First-principles data

| Crystal | Case | Method | Remark | log10 r (r in s⁻¹ per free site), from the gas phase at 1 Torr and 400 °C | log10 r (r in s⁻¹ per free site), from the gas phase at 1 Torr and 600 °C | log10 r (r in s⁻¹ per free site), from the gas phase at 1 Torr and 800 °C | log10 r (r in s⁻¹ per free site), from the gas phase at 1 Torr and 1000 °C |
|---|---|---|---|---|---|---|---|
| H-terminated Si(110) except at the reaction site | reaction BCl3(g) → BCl2* + Cl* (dissociative adsorption) at two bonded surface atoms (bare Si and bare Si), periodic surface cell, 1.25 nm² | transition-state theory on rev-vdW-DF2//r2SCAN+rVV10 | r2SCAN+rVV10 missed its lab check on barriers; a barrierless path may exist | 3.7 | 3.4 | 3.2 | 3.1 |